First-principles data

According to r2SCAN, Gd₄GeO₈ [Pnma] (at T = 300 K) has a frequency ω at which the normalized cumulative κ_L of 100 nm grains reaches 50% of 69 cm^-1 and a frequency ω at which the normalized cumulative κ_L of 100 nm grains reaches 90% of 197 cm^-1.
At the r2SCAN+U+rVV10 and HSE06 level, FeSn₂(BO₃)₂ [C2/m] shows an ε_∞ of 4.47, an ionic permittivity of 7.22, a n of 2.12, a n_max − n_min of 0.210, a R (below E_g) of 0.128 and an electronic polarizability volume of 18.1 Å³ per formula unit.
At the r2SCAN level, RuSi [C2/m] shows a Ru phonon band center of 188 cm^-1 and a Si phonon band center of 301 cm^-1.
At the r2SCAN level, EuZnAsF [P4/nmm] shows a phonon free energy at 50 K of 28 meV/atom, a phonon free energy at 100 K of 24 meV/atom, a phonon free energy at 200 K of 2 meV/atom, a phonon free energy at 298 K of -30 meV/atom, a phonon free energy at 600 K of -172 meV/atom and a phonon free energy at 1000 K of -420 meV/atom.
At the r2SCAN+U and HSE06 level, Ag₂Mn₃V₃O₁₂ [C2/c] shows a highest LO frequency of the IR-active modes of 889 cm^-1.
At the HSE06 + SOC level, p-type conduction in Ni2In-type CaF₂ shows a thermopower S with 1e+18 carriers/cm³ at 900 K of 834 uV/K, a thermopower S with 1e+19 carriers/cm³ at 900 K of 636 uV/K, a thermopower S with 1e+20 carriers/cm³ at 900 K of 439 uV/K and a thermopower S with 1e+21 carriers/cm³ at 900 K of 247 uV/K.
At the r2SCAN + SOC level, conduction-band electrons in Y₂TiSnO₇ [Imma] shows a largest ratio of power factor to scattering time at 300 K of 4.9 ×10¹⁰ W/(m K² s), a largest ratio of power factor to scattering time at 600 K of 12 ×10¹⁰ W/(m K² s) and a largest ratio of power factor to scattering time at 900 K of 16 ×10¹⁰ W/(m K² s).
At the r2SCAN + SOC level, p-type conduction in MgNi₃B₂ [P6₄22] (remark: The undoped crystal's own electrons and holes change the coefficient by 10 μV/K or more up to 10²¹ per cm³ at 300 K, up to 10²¹ at 600 K and up to 10²¹ at 900 K, and the second set's often at heavier doping and lower temperature too. Those values hang on the overlap, and on giving electrons and holes the same relaxation time. r2SCAN can close a real gap) shows a thermopower S with 1e+18 carriers/cm³ at 600 K of 35 uV/K, a thermopower S with 1e+19 carriers/cm³ at 600 K of 35 uV/K, a thermopower S with 1e+20 carriers/cm³ at 600 K of 37 uV/K and a thermopower S with 1e+21 carriers/cm³ at 600 K of 49 uV/K.